{"compound": "orthorhombic PtCuAl₃", "space_group": "#44", "method": "r²SCAN", "atomic volume [Å3/atom]": 14.3}